DFT results

silver gallium chromium selenide AgGaCr4Se8 in F-43m, #216, at 600 K
functional: r²SCAN
phonon thermal conductivity (κph): 2.6 W m⁻¹ K⁻¹
lattice thermal conductivity without isotope scattering: 2.6 W m⁻¹ K⁻¹
lattice thermal conductivity including grain-boundary scattering (100 nm grains): 1.6 W m⁻¹ K⁻¹
phononic thermal diffusivity: 1.4 mm²/s
heat capacity at constant volume (Cv): 1.89 MJ/(m³ K)
heat-capacity-weighted anharmonic linewidth (% of frequency): 2.4

gadolinium lutetium oxide Gd7LuO12 in I212121, #24, at 300 K
functional: r²SCAN
phonon thermal conductivity (κph): 9.5 W m⁻¹ K⁻¹
lattice thermal conductivity without isotope scattering: 9.6 W m⁻¹ K⁻¹
lattice thermal conductivity including grain-boundary scattering (100 nm grains): 4.7 W m⁻¹ K⁻¹
phononic thermal diffusivity: 4.3 mm²/s
heat capacity at constant volume (Cv): 2.22 MJ/(m³ K)
heat-capacity-weighted anharmonic linewidth (% of frequency): 1.6

sodium erbium selenide NaErSe2 in R-3m, #166, at 300 K
functional: r²SCAN
lattice thermal conductivity κL in the a direction: 4.3 W m⁻¹ K⁻¹
lattice thermal conductivity along the b axis: 4.3 W m⁻¹ K⁻¹
c-axis phonon thermal conductivity kph: 1.4 W m⁻¹ K⁻¹

BaZr3O4F6 in Fm-3m, at 600 K
functional: r²SCAN
phonon thermal conductivity (κph): 2.2 W m⁻¹ K⁻¹
lattice thermal conductivity without isotope scattering: 2.2 W m⁻¹ K⁻¹
lattice thermal conductivity including grain-boundary scattering (100 nm grains): 1.9 W m⁻¹ K⁻¹
phononic thermal diffusivity: 0.67 mm²/s
heat capacity at constant volume (Cv): 3.26 MJ/(m³ K)
heat-capacity-weighted anharmonic linewidth (% of frequency): 4.3

hexagonal perovskite Nb4Ba5O15, at 300 K
functional: r²SCAN
lattice thermal conductivity κL in the a direction: 2.9 W m⁻¹ K⁻¹
lattice thermal conductivity along the b axis: 2.9 W m⁻¹ K⁻¹
c-axis phonon thermal conductivity kph: 2.1 W m⁻¹ K⁻¹

CuY3GeSe7 in P63, #173, at 600 K
functional: r²SCAN
phonon thermal conductivity (κph): 0.80 W m⁻¹ K⁻¹
lattice thermal conductivity without isotope scattering: 0.81 W m⁻¹ K⁻¹
lattice thermal conductivity including grain-boundary scattering (100 nm grains): 0.72 W m⁻¹ K⁻¹
phononic thermal diffusivity: 0.46 mm²/s
heat capacity at constant volume (Cv): 1.74 MJ/(m³ K)
heat-capacity-weighted anharmonic linewidth (% of frequency): 5.6

perovskite BiSrO3, at 300 K
functional: r²SCAN
lattice thermal conductivity κL in the a direction: 1.9 W m⁻¹ K⁻¹
lattice thermal conductivity along the b axis: 1.8 W m⁻¹ K⁻¹
c-axis phonon thermal conductivity kph: 1.9 W m⁻¹ K⁻¹

potassium chromium vanadium oxide KCrV2O7 in P2/c, #13, at 600 K
functional: r2SCAN+U
lattice thermal conductivity κL in the a direction: 0.86 W m⁻¹ K⁻¹
lattice thermal conductivity along the b axis: 2.5 W m⁻¹ K⁻¹
c-axis phonon thermal conductivity kph: 3.2 W m⁻¹ K⁻¹